When a scandium atom occupying a hafnium lattice site next to a vacant oxygen site (Sc_Hf–Va_O) in ordered Hf0.5Zr0.5O2 in No. 7 (polar orthorhombic phase, Hf and Zr in alternate (001) planes, charge 0, spin 1/2, on the O site with 2 Hf and 1 Zr at a mean 2.11 Å, about C1 symmetry, nucleus: Sc with 6 O at 2.11 to 2.29 Å, part of the defect, 3.91 Å from the atom with the most spin) is calculated with PBEsol on HSE06 geometries (remark: transition-metal guests' couplings missed their lab check), the isotropic component of the ⁴⁵Sc hyperfine interaction is 88.1 MHz and the axial anisotropic part b of the scandium-45 hyperfine tensor (A∥ = a + 2b) is 12.3 MHz. We ran rev-vdW-DF2//r2SCAN+rVV10 on the reaction HCl(g) → HCl(surface, split or whole) on clean adatom/rest-atom reconstructed Si(111)-(2×2) after uptake of 0.7 HCl/nm² (1.53 nm² cell) (remark: r2SCAN+rVV10 missed its lab check on metals; a rebuilt layer, which a real surface needn't reach) and found that its mean reaction energy between zero coverage and this coverage is -2.72 eV. We ran r²SCAN on a Zn atom (bonded to 3 O; to 4 O without the defect; 1.74 Å from the defect) at an O vacancy (charge 0; the missing O was bonded to 1 In, 1 Ga and 2 Zn; nearest metals Ga at 1.6 Å, Zn at 1.7 Å, In at 2.1 Å, Zn at 2.6 Å and Ga at 3.3 Å) in non-crystalline In–Ga–Zn oxide with [In]:[Ga]:[Zn] = 1:1:4 (remark: such values missed their lab check; a learned potential made the glass) and found that its ⁶⁷Zn quadrupole coupling C_Q (eQV_zz/h) is -13.1 MHz and its electric-field-gradient (EFG) asymmetry η is 0.11. When the dissociation of adsorbed CH3CH2OH into adsorbed CH2CH2OH and H on N(CH3)2-precovered Mo(110) (4.5 N(CH3)2 per nm²) (1.12 nm² cell) is calculated with rev-vdW-DF2 (remark: this method missed its lab check on clean surfaces' barriers; the layer rearranges into a higher form than its reference, and a lower one may exist), the activation barrier relative to the adsorbed reactant is 0.98 eV, the activation barrier for the back reaction starting from separately adsorbed products is 1.13 eV and the transition-state energy referenced to the vapor-phase reactant is 0.66 eV. When Cu solutes at the coherent Σ3 (112) twin, tilt axis [1-10], in bcc W (substituting for W, 1.36 solute atoms per nm²) is calculated with PBEsol + Landauer transport (remark: the same calculation in r2SCAN missed its lab check on pure metals' clean boundaries; the functionals differ widely on the added resistance; may not be converged), the segregation-induced change in GB specific resistance is 0.099 fΩ m², the Sharvin-corrected specific resistance is 1.06 fΩ m², the R̄ is 49.5 % and the G/A (Landauer) is 0.4655 ×10¹⁵ S/m². When the etch step (*NH)Si(CH3)3 + H2O(g) → *NH2 + Si(CH3)3(OH)(g) (H2O breaking the last Si-N back bond) on single-silanol-terminated (101) surface of α-cristobalite SiO2 with a hydroxyl density of 4.9 nm⁻² (1.63 nm² cell) is calculated with transition-state theory on HSE06-D3(BJ)//r2SCAN+rVV10 (remark: r2SCAN+rVV10 missed its lab check on barriers; a lower path may exist), the log₁₀[r(1 Torr, 250 °C)/s⁻¹] for reaction from the gas phase (r per free site) is -6.2, the log₁₀[r(1 Torr, 600 °C)/s⁻¹] for reaction from the gas phase (r per free site) is -3.4, the decadic logarithm of the barrier-crossing rate constant in s⁻¹ from the adsorbed state at 25 °C is -11.4, the decadic logarithm of the barrier-crossing rate constant in s⁻¹ from the adsorbed state at 250 °C is -1.8 and the decadic logarithm of the barrier-crossing rate constant in s⁻¹ from the adsorbed state at 600 °C is 3.3. We ran PBEsol ΔSCF on r2SCAN+rVV10 geometries on a surface O atom (bonded to 3 Hf, and to Ta of the adsorbate; 1.0 Å below the adsorbate-free surface's top heavy atom; one of 2 alike) beside reacted TaF5 (split into F4Ta (on Hf and O) and F (on Hf)) on bare monoclinic-phase HfO2 (-111) substrate (coverage 0.76 per nm²) (remark: its lab check passed, but had no case like this; other products may be lower) and found that its O 1s core ionization energy (relative to the vacuum level of the surface with no adsorbate, calibrated using one experimental peak) is 535.69 eV and its ΔE_B(O 1s) relative to the substrate line is 0.04 eV. We ran HSE06 on r2SCAN geometries on an O atom (bonded to 3 Ga; 2.68 Å from the defect) (the lower in coupling of 2 such) at an O vacancy holding one H (charge +1; as H on metal; the missing O was bonded to 1 In and 2 Ga; nearest metals Ga at 1.8 Å, Ga at 1.9 Å, In at 2.4 Å, Ga at 3.2 Å and Ga at 3.5 Å) in non-crystalline In–Ga–Zn oxide with [In]:[Ga]:[Zn] = 1:4:1 (remark: such values missed their lab check; a learned potential made the glass) and found that its ¹⁷O quadrupolar coupling constant C_Q is 6.25 MHz. When an aluminum atom occupying a gallium lattice site next to a beryllium atom occupying a gallium lattice site (Al_Ga–Be_Ga) in gallium mononitride (charge -1, atom: Al with 4 N at 1.88 to 1.93 Å, part of the defect) is calculated with PBEsol ΔSCF on r2SCAN geometries (remark: such values missed their lab check, which had only other elements), the Al 2p core-level shift with respect to Al_Ga in the 0 charge state is -0.45 eV. We ran harmonic transition-state theory on optB88-vdW//rev-vdW-DF2 on cleavage of SiH2I2* into SiH2I* + I* on a TaSi2(10-12) slab terminated by Si and pre-covered by 3.9 N(CH3)2 per nm² (1.53 nm² cell) (remark: the same calculation in rev-vdW-DF2 missed its lab check on clean surfaces' barriers; the layer rearranges into a higher form than its reference, and a lower one may exist; any barrier to entering the layer is left out; only an estimate, as no saddle converged) and found that its log10 of the reactive sticking coefficient at 300 °C, neglecting site blocking by the layer is -8.2. When 4H-SiC (P63mc) with Pb on 2.78% of the C sites (1.3×10²¹ cm⁻³) (periodic array of neutral dopants, site beside 4 Si (hexagonal), at the undoped r2SCAN lattice, site symmetry 3m, no spin-orbit coupling) is calculated with TASK on r2SCAN geometries (remark: not checked against measurements; another form is close in energy, and other methods may prefer it), the shift caused by doping in the lowest of the levels split from the top of the valence band is -0.215 eV, the spectral weight of the lowest VBM-derived level is 78 %, the change in energy with doping of the next-to-lowest level arising from valence band edge splitting is 1.673 eV and the spectral weight of the second-lowest sublevel of the split valence band edge is 15 %. We ran r²SCAN on BAs (F-43m) with a substitutional oxygen concentration of 2.3×10²¹ cm⁻³ (6.25% of the arsenic sublattice) (periodic array of neutral dopants, at the undoped r2SCAN lattice, site symmetry mm2, no spin-orbit coupling) (remark: not checked against measurements; the valence band edge is ill-defined) and found that its computed average energy above E_V of the second-lowest majority-spin defect band in the gap is 0.66 eV, its computed lowest energy of the second-lowest majority-spin impurity band in the forbidden gap, measured from the valence-band maximum is 0.42 eV, its computed E_max of the second-lowest majority-spin gap-state band above the VB edge is 0.99 eV, its filling fraction of the second-lowest in-gap impurity band in the majority-spin channel is 0.0 %, its share on O of the second-lowest majority-spin impurity band in the gap is 4 % and its contribution from atoms neighbouring the O impurity to the second-lowest-lying majority-spin defect band in the gap is 52 %. When an O atom (neighbours Zn at 1.92 Å (which has 4 O), Zn at 1.93 Å (4 O), In at 2.06 Å (5 O), Zn at 2.32 Å (4 O); 3.52 Å from the defect) at an O vacancy (charge +2; the missing O was bonded to 2 In and 1 Zn; nearest metals In at 2.4 Å, In at 2.4 Å, Zn at 2.7 Å, Zn at 3.0 Å and Zn at 3.4 Å) in non-crystalline In-Zn oxide of metal composition In:Zn = 1:3 (1 eV broadening, energy scale calibrated to ZnO's measured peak) is calculated with r2SCAN with a full core hole (remark: such values missed their lab check; a learned potential made the glass), the X-ray absorption onset E_onset at the O K edge (0.25 Mb criterion) is 531.72 eV, the spectral centroid E_c of the oxygen K-edge absorption in the range 528 to 548 eV is 538.55 eV, the photon energy of the 1st of 3 absorption maxima at the oxygen K edge is 534.2 eV, the absorption peak position E_peak at the O K edge (peak 2 of 3) is 536.9 eV and the energy of the 3rd of 3 peaks in the O K-edge XAS spectrum is 540.7 eV. When the reaction Ni(acac)2* → Ni(acac)* + acac* on Al/Ni-terminated NiAl(110) precovered with 1.2 acac per nm² (1.64 nm² cell, acac: acetylacetonate) is calculated with harmonic transition-state theory on RPBE//rev-vdW-DF2 (remark: the barrier may be far too high, as the path may not begin at the reactant's lowest pose; the path may rise further; only an estimate, as no saddle converged; may be too fast, as any rise to the separated fragments isn't counted), the log10 of the reactive sticking coefficient at 300 °C, neglecting site blocking by the layer is -17.9. We ran binary-encounter-Bethe (BEB) theory on Hartree-Fock orbitals with an ωB97M-V threshold on gaseous WHF (name: fluorohydridotungsten) (remark: not checked against measurements) and found that its total EI cross section (10 eV) is 0.147 Å². We ran r2SCAN+rVV10 on NH2 adsorbed on bare zinc-blende ZnS(110) (coverage 0.82 per nm², intact) and found that its E_def,surf is 0.29 eV, its adsorbate contribution to the deformation energy is 0.03 eV, its ΔE_int of the deformed adsorbate and slab is -1.52 eV, its non-local dispersion part of the adsorption energy is -0.12 eV, its change in zero-point vibrational energy on adsorption is 0.12 eV and its maximum adsorbate vibrational wavenumber (harmonic approximation) is 3520 1/cm. We ran r²SCAN on interfacial S in the Ir(111)/N-TaN(0001) coincidence interface (N-terminated TaN, WC structure type) (substituting on the most compressed Ir site, one solute atom per 1.02 nm², matched at 16:13 surface cells, rotated by 13.9°, TaN strained by 2.7% and 2.7%) (remark: not checked against measurements; an idealized interface, with no sites tried inside the TaN) and found that its dopant or impurity segregation energy, bulk Ir substitutional site as zero (negative if trapped) is -1.30 eV. When N on Si's site with added H near the interface of SiO2 on Si0.75Ge0.25(001) strained to Si (8.1 Å into the Si0.75Ge0.25 from interface 1) is calculated with HSE06 (remark: one site in one model; not checked against measurements), the E_bind of H (isolated-atom reference, positive = stable against loss of the atom), same charge +1 with and without the atom is 2.22 eV. When an extra Ag atom in porous OSG (SiCOH) with CH3:Si = 2:3 (charge -1, mean over cells' lowest sites) is calculated with r²SCAN (remark: the glass is a bond-switching model), the Bader effective charge of Ag, positive for electron loss is 0.05 e and the total spin magnetic moment is 0.0 μ_B. When Au on Ge's site in rutile GeO2 in P42/mnm (in its lowest form at each charge) is calculated with HSE06 (remark: the supercell may bias an open shell's anisotropy; not checked against measurements), the defect level E(+1/0) − E_v, hydrostatic strain with ΔV/V₀ = -1.5% is 2.038 eV, the defect level E(+1/0) − E_v, hydrostatic strain with ΔV/V₀ = +1.5% is 1.845 eV, the Fermi level above E_V at which the stable charge state changes between +1 and 0, with -2% biaxial strain in the (001) plane is 2.241 eV, the Fermi level above E_V at which the stable charge state changes between +1 and 0, with +2% biaxial strain in the (001) plane is 1.691 eV, the CTL (+1/0) referenced to the valence band edge at -1% strain, uniaxial loading along [100] is 1.982 eV and the CTL (+1/0) referenced to the valence band edge at +1% strain, uniaxial loading along [100] is 1.905 eV. When (111) cleavage through a layer of substitutional Ta on Ir sites in iridium in No. 225 (3.91 Ta per nm² or 1 per 4 primitive cells of the plane, neutral cell, cut between atomic planes 2.22 Å apart) is calculated with RPBE on rescaled r2SCAN geometries (remark: the same calculation in r2SCAN missed its lab check), the change in relaxed cleavage energy per tantalum atom (energy of segregation from the crystal to the cleaved surface, negative means embrittlement) is 0.39 eV and the relaxed (W_sep − W_sep,pure)/W_sep,pure is 5.8 %. We ran PBEsol on r2SCAN+rVV10 geometries on lanthanum substituted on the hafnium site at the 180° domain wall on (010) in ferroelectric Pca2_1 HfO2 (with the tetragonal pattern reversed and the polar layers in register, which is locally Pbca, at -2% biaxial strain across the polar axis, charge -1, defect at (0, 0, 0) of the non-polar parent's cell, one defect per 52 Å² of wall, wall moving with oxygen crossing the cation plane) (remark: not checked against measurements) and found that its barrier to domain-wall motion in the defect-free reference, same wall area is 0.724 eV. We ran r²SCAN on an O atom (bonded to 1 Ga and 2 Zn; 3.02 Å from the defect) at an O vacancy holding one H (charge +1; as H on metal; the missing O was bonded to 2 Ga and 1 Zn; nearest metals Ga at 1.8 Å, Zn at 2.0 Å, Ga at 2.8 Å, Ga at 3.5 Å and Ga at 3.6 Å) in non-crystalline Ga-Zn oxide of metal composition Ga:Zn = 1:1 (remark: such values missed their lab check; a learned potential made the glass; the sign means little, as η is near 1) and found that its ¹⁷O quadrupolar coupling constant C_Q is 4.93 MHz and its electric-field-gradient (EFG) asymmetry η is 0.95. When Zn on Cu's site next to a vacancy of O in Cu2O in Pn-3m (charge +1) is calculated with r²SCAN (remark: such values missed their lab check), the initial-state chemical shift of the oxygen 1s binding energy for one atom 2.7 Å from the centre of the defect, referenced to the perfect lattice is 0.52 eV and the initial-state chemical shift of the oxygen 1s binding energy for one atom 3.7 Å from the centre of the defect, referenced to the perfect lattice is 0.27 eV. When a gold atom occupying an indium lattice site (Au_In) in bixbyite diindium trioxide in No. 206 (on the In site with 6 O neighbours at a mean 2.18 Å, net spin 1 μB at charge +1 and 0 μB at charge 0, in a metastable form at charge 0) is calculated with HSE06 (remark: one charge is never the lowest (negative U); the host also self-traps holes; such barriers missed their lab check, and real ones can be far lower), the classical hole-capture energy barrier from the crossing of the configuration-coordinate curves, initial charge 0 is 0.08 eV and the E_b (Marcus), hole capture, q = 0 is 0.05 eV. We ran HSE06 (relaxed in HSE06) on interstitial H in amorphous Ga-Sn-Zn oxide (Ga:Sn:Zn = 1:2:4) (mean over sites) (remark: a learned potential made the glass; not checked against measurements) and found that its energy of a hydroxyl group with two neighbouring trapped electrons, referenced to the hydride (net charge -1) is -1.10 eV. We ran r2SCAN on HSE06 geometries on a substitutional cobalt dopant (Co_C) in cubic diamond (carbon) (charge -1, spin 1, about C3v symmetry, nucleus: C with 3 C at 1.49 to 1.52 Å and 1 Co at 1.76 Å, 1.76 Å from the atom with the most spin, mean of 3 alike) (remark: in a test radical the isotropic part was over 25% off the all-electron value) and found that its A_iso(¹³C) is 8.01 MHz and its ¹³C anisotropic hyperfine parameter b (A∥ = a + 2b) is 10.9 MHz. We ran HISS on C on Ga's site with added H near the interface of Al2O3 on GaN(0001) (3.3 Å into the GaN from interface 1, the Ga face, (0001), of GaN against Al2O3) (remark: one site in one model; includes a wider rearrangement of the stack; an unsure charge correction; the passivant doesn't stay bonded at the defect; not checked against measurements) and found that its E_bind of H (isolated-atom reference, positive = stable against loss of the atom), same charge +5 with and without the atom is 3.06 eV, its E_bind of H (isolated-atom reference, positive = stable against loss of the atom), same charge +4 with and without the atom is 3.11 eV, its E_bind of H (isolated-atom reference, positive = stable against loss of the atom), same charge +3 with and without the atom is 2.03 eV and its E_b vs. free H atom (E_F = E_V of GaN, positive when bound) is 3.11 eV. When a calcium atom occupying an aluminum lattice site next to a magnesium atom occupying an aluminum lattice site (Ca_Al–Mg_Al) in α-aluminum(III) oxide in No. 167 (in its lowest form at each charge) is calculated with r²SCAN (remark: the pair may not be bound; not checked against measurements), the relaxation volume (charge state -2, electron reservoir at the VBM) is 17.4 Å^3, the relaxation volume in charge state -2 with the Fermi level at the conduction band minimum is 1.5 Å^3, the dΔE_f/dε for (001) in-plane biaxial strain (positive in tension), q = -2, ε_F = 0 at the VBM is -698 meV/%, the dE_f/dε for uniaxial stress ∥ [100] (ε > 0 in tension, q = -2, E_F = E_VBM, min. over orientations) is -259 meV/% and the strain coefficient of the formation energy (tension positive) for uniaxial loading along [100] with free lateral relaxation, most positive over orientations, charge -2, Fermi level at E_V is -234 meV/%. We ran r2SCAN molecular dynamics on the Ga knock-on in gallium(III) antimonide in No. 216 (bonded to 4 Sb, 144-atom cell at 0 K, kicked about 3° off [111], 3° from pointing at a bonded neighbour, on a line that passes 0.1 Å from the Sb atom 2.6 Å ahead) and found that its peak kinetic energy of any non-PKA atom (6.91 eV recoil) is 4.5 eV, its peak kinetic energy of any non-PKA atom (8.29 eV recoil) is 5.5 eV, its peak kinetic energy of any non-PKA atom (9.95 eV recoil) is 6.9 eV and its peak kinetic energy of any non-PKA atom (11.9 eV recoil) is 8.4 eV. We ran HSE06 on r2SCAN geometries on a Ga atom (bonded to 4 O; 3.74 Å from the defect) at interstitial H (charge -1; as a hydroxyl; nearest metals Ga at 2.5 Å, Ga at 2.8 Å, Ga at 2.8 Å, Ga at 2.8 Å and Zn at 3.2 Å) in non-crystalline Ga-Zn oxide of metal composition Ga:Zn = 5:1 (remark: such values missed their lab check; a learned potential made the glass; metals trap two of the electrons) and found that its ⁷¹Ga QCC (C_Q) is -30.1 MHz. When electron-impact cracking of ZrCl3(NCO) gas to ZrCl3⁺ + NCO + 2e⁻ is calculated with CCSD(T)//ωB97X-D3(BJ) (remark: not checked against measurements), the thermodynamic threshold energy at 0 K is 12.95 eV.